Simulation summary

* the reaction cyclo[CH2CH2CHCHCH]* → CpH* + H* on Mo(110): harmonic transition-state theory on r²SCAN+rVV10//rev-vdW-DF2 (remark: the same calculation in rev-vdW-DF2 missed its lab check on barriers) log10(kf/s⁻¹) at 200 °C 12.1, log10(kf/s⁻¹) at 300 °C 12.2, log10(kf/s⁻¹) at 400 °C 12.3, 300 °C reverse rate constant per site at unit coverages, log10(k/s⁻¹) 5.6
* the reaction Ru(CH2CHCHCH2)* + O* → Ru* + CH2CHCHCH2O* on Ru(10-11): harmonic transition-state theory on rev-vdW-DF2 (remark: this method missed its lab check on barriers; only an estimate, as no saddle converged) lg(kf/s⁻¹) at 200 °C, site-normalised, unit coverages -6.7, lg(kf/s⁻¹) at 300 °C, site-normalised, unit coverages -3.3, lg(kf/s⁻¹) at 400 °C, site-normalised, unit coverages -0.9, 300 °C reverse rate constant per site at unit coverages, log10(k/s⁻¹) 3.5